First-principles data

hcp Re in P63/mmc
functional: r2SCAN
remark: doubtful
mean Fermi velocity: 5.281 10⁵ m/s

orthorhombic HfZr<sub>5</sub>Ti<sub>4</sub>Si<sub>6</sub> in Amm2, +1% (001) biaxial strain
functional: PET-OMAD-S (machine-learned potential)
volume: 17 Å³/atom

tetragonal Ba<sub>2</sub>RuTaO<sub>6</sub> in P4/mmm
functional: PBE
largest spin moment on one atom: 0.789 μB

monoclinic Ti<sub>3</sub>Mo<sub>3</sub>Si<sub>5</sub> in Cm
functional: PET-OMAD-S (machine-learned potential)
formation energy: -0.4 eV/atom